Compound, Space group, Case, Method, Remark, Result
diffusion of the Si self-interstitial in bulk C54 TiSi2, -, -, DFT-r2SCAN, this method missed its lab check, migration barrier 0.06 eV
HfN, Fm-3m, "Au migration by the vacancy mechanism, on N's site, paired with a vacancy of N", optB86b-vdW on r2SCAN geometries, not checked against measurements; activation energies built on it missed their lab check, migration barrier (in all three dimensions) 3.43 eV; top of the highest hop in which the guest moves (above the lowest guest-vacancy pair) 3.41 eV
bixbyite In₂O₃, "Ia3̄, No. 206", "migration of the C_O–Vac_O pair, path: the lowest for long-range travel, charge 0", DFT-PBEsol, depends on the cell's size; not checked against measurements, migration barrier 1.86 eV
Ti5Si3, P63/mcm, "Ta migration by the vacancy mechanism, on Ti's site, paired with a vacancy of Ti", RPBE on r2SCAN geometries, not checked against measurements; activation energies built on it missed their lab check, migration barrier (along [001]) 2.88 eV; upper bound on the migration barrier (in all three dimensions) 3.63 eV; top of the highest hop in which the guest moves (above the lowest guest-vacancy pair) 2.07 eV
MoN, "Pnma, No. 62", "Ti diffusing by the vacancy mechanism, Mo-site substitution plus Mo vacancy, b < c < a cell convention", PBEsol on r2SCAN geometries, "not checked against measurements; the perfect host can distort, which makes this less sure; activation energies built on it missed their lab check", migration barrier (within the (100) plane) 3.10 eV; upper bound on the migration barrier (in all three dimensions) 3.42 eV; top of the highest hop in which the guest moves (above the lowest guest-vacancy pair) 2.55 eV
beta-Ga2O3, C2/m, "C migration by the interstitial mechanism, path: the lowest for long-range travel along one line, charge +4", DFT-r2SCAN, not checked against measurements, migration barrier 1.42 eV
isolated Hf adatom on C49-type HfSi₂(021) with Si termination, -, surface atoms displaced to the lowest-energy structure found in the as-cut cell, DFT-PBEsol, the same calculation in r2SCAN missed its lab check on pure metals' adatoms; a lower path may exist; may include the magnetism of the slab's underside; uses lower magnetic states in which it wasn't relaxed, "migration barrier (along [100]) 0.75 eV; activation energy of diffusion, formation plus migration (along [100], stoichiometric crystal at 300 °C) 3.01 eV; migration barrier (across [100]) 1.15 eV; activation energy of diffusion, formation plus migration (across [100], stoichiometric crystal at 300 °C) 3.41 eV"
4H-SiC, -, "Bᵢ diffusion, path: the lowest for long-range travel within one plane, charge +1", DFT-PBEsol, not checked against measurements, migration barrier 1.25 eV; migration volume (positive if pressure raises the barrier) 8.8 Å³; slope of the migration barrier with tensile biaxial strain in the (001) plane -122 meV/%; slope of the migration barrier with tensile strain under uniaxial stress along [100] (minimum over orientations) -72 meV/%; slope of the migration barrier with tensile strain under uniaxial stress along [100] (maximum over orientations) -36 meV/%
InP, -, "migration of the B_In–Vac_In pair, path: the lowest for long-range travel, charge -3", DFT-HSE06, -, migration barrier 2.87 eV
CoSi₂, "Fm3̄m, No. 225", "Cu diffusing by the vacancy mechanism, occupying the Co lattice site, associated with a missing Co atom", PBEsol on r2SCAN geometries, not checked against measurements; an upper bound; activation energies built on it missed their lab check, migration barrier (in all three dimensions) 2.67 eV; top of the highest hop in which the guest moves (above the lowest guest-vacancy pair) 1.40 eV
TiN, Fm-3m, Ru migration by the interstitial mechanism, RPBE on r2SCAN geometries, not checked against measurements, migration barrier (in all three dimensions) 0.68 eV; solution energy at the highest saddle (against bulk Ru) 9.62 eV
the Cu adatom on Al-terminated C2/m CuAl(11-1), -, "top atoms shifted to the lowest form found in the cut's own cell, cell with β = 125°", DFT-r2SCAN, "this method missed its lab check on pure metals' adatoms; another, rearranged cut of this plane is lower; this form of the face wouldn't be stable in equilibrium", "migration barrier (along [1-10]) 1.01 eV; activation energy of diffusion, formation plus migration (along [1-10], stoichiometric crystal at 300 °C) 1.41 eV; migration barrier (across [1-10]) 1.10 eV; activation energy of diffusion, formation plus migration (across [1-10], stoichiometric crystal at 300 °C) 1.50 eV"
Rh, "Fm3̄m, No. 225", "Ni diffusing by the vacancy mechanism, occupying the Rh lattice site, associated with a missing Rh atom", PBEsol on r2SCAN geometries, not checked against measurements, migration barrier (in all three dimensions) 1.81 eV; top of the highest hop in which the guest moves (above the lowest guest-vacancy pair) 1.33 eV; solute-vacancy binding energy (positive if they attract) 0.05 eV
Ru₂Al₃, "I4/mmm, No. 139", Ru–vacancy pair on the Al sublattice, RPBE, the same calculation in r2SCAN missed its lab check on diffusion in compounds; its lowest form is Ru vacancy plus 2 × Ru on Al's site; uses lower magnetic states in which it wasn't relaxed, "migration barrier (in the basal plane) 1.07 eV; activation energy of diffusion, formation plus migration (in the basal plane, stoichiometric crystal at 300 °C) 4.21 eV; migration barrier counted from the lowest metastable state on its path (in the basal plane) 0.80 eV; saddle-point energy relative to the unreconstructed defect (in the basal plane) 0.74 eV"
wurtzite AlN, P63mc, "Na migration by the interstitial mechanism, path: the lowest for long-range travel within one plane, charge +1", DFT-PBEsol, depends on the cell's size; not checked against measurements, migration barrier 1.31 eV; migration volume (positive if pressure raises the barrier) 4.2 Å³; slope of the migration barrier with tensile biaxial strain in the (001) plane 104 meV/%; slope of the migration barrier with tensile strain under uniaxial stress along [100] (minimum over orientations) 36 meV/%; slope of the migration barrier with tensile strain under uniaxial stress along [100] (maximum over orientations) 38 meV/%
Ti3SiC2, P63/mmc, Ru migration by the interstitial mechanism, optB86b-vdW on r2SCAN geometries, not checked against measurements, migration barrier (within the (001) plane) 0.93 eV; upper bound on the migration barrier (in all three dimensions) 8.06 eV; solution energy at the highest saddle (against bulk Ru) 1.81 eV
diamond-cubic Ge, Fd-3m, "Cr migration by the interstitial mechanism, path: the lowest for long-range travel, charge +1", DFT-PBEsol, -, migration barrier 0.33 eV
C, "Fd3̄m, No. 227", "Mnᵢ diffusion, path: the lowest for long-range travel, charge +1", DFT-PBEsol, -, migration barrier 2.41 eV
Au, -, "migration of the Pd_Au–Vac_Au pair, path: the lowest for long-range travel", DFT-PBEsol, -, migration barrier 1.09 eV
diffusion of the Ni vacancy along the Σ5 (210)[001] symmetric tilt grain boundary in fluorite NiSi2, -, -, RPBE, not checked against measurements, "migration barrier (along [001]) 1.58 eV; migration barrier (along [1-20]) 1.58 eV; migration barrier in the easiest direction minus the bulk's -0.26 eV; migration barrier in the easiest direction minus the bulk's, plus the segregation energy -1.20 eV"
diffusion of the Ru vacancy along the coincidence interface of RuAl(110) with Ta-terminated WC-type TaN(0001), -, "periodic interface cell with 6:10 surface cells, 24.7° between the lattices, TaN strain 1.6% × -0.5%", RPBE, the same calculation in r2SCAN missed its lab check; an idealized interface, "migration barrier (along [001]) 1.88 eV; migration barrier (along [1-10]) 1.88 eV; migration barrier in the easiest direction minus the bulk's -0.08 eV; migration barrier in the easiest direction minus the bulk's, plus the segregation energy -0.31 eV"
Al₂Sc, "Fd3̄m, No. 227", V_Al–V_Sc complex, DFT-r2SCAN, this method missed its lab check on diffusion in compounds, "migration barrier 0.85 eV; activation energy of diffusion, formation plus migration (stoichiometric crystal at 300 °C) 4.23 eV"
Mo, Im-3m, "Si migration by the vacancy mechanism, on Mo's site, paired with a vacancy of Mo", PBEsol on r2SCAN geometries, not checked against measurements, migration barrier (in all three dimensions) 1.22 eV; top of the highest hop in which the guest moves (above the lowest guest-vacancy pair) 0.52 eV; solute-vacancy binding energy (positive if they attract) 0.07 eV
monoclinic ZrO2, P21/c, "Pd migration by the interstitial mechanism, path: the lowest for long-range travel within one plane, charge 0", DFT-PBEsol, not checked against measurements, migration barrier 2.45 eV; migration volume (positive if pressure raises the barrier) 10.1 Å³; slope of the migration barrier with tensile biaxial strain in the (001) plane -124 meV/%; slope of the migration barrier with tensile strain under uniaxial stress along [100] -16 meV/%